Calculations on interstitial H in a-InGaZnO4 at a reduced density of 5.53 g/cm³ with DFT-HSE06 (remark: a learned potential made the glass; not checked against measurements; only 11 of 32 sites gave a value; in r2SCAN it would probably ionise first at some sites; a larger cell would probably lower r2SCAN's barrier at some sites) yield a standard deviation over sites of the lowest single-hop barrier (charge -1, from H on metal to a hydroxyl) of 0.33 eV. With DFT-HSE06, we obtain for V_OH defect (one H inside an O vacancy) in a-In-Ga-Zn-O with In:Ga:Zn = 5:1:6 (remark: a learned potential made the glass; not checked against measurements; in r2SCAN it would probably ionise first at some sites) a standard deviation over sites of the lowest single-hop barrier (charge +1, from H on metal to a hydroxyl) of 0.32 eV and a standard deviation over sites of the lowest single-hop barrier (charge +1, H moves among the metals) of 0.43 eV.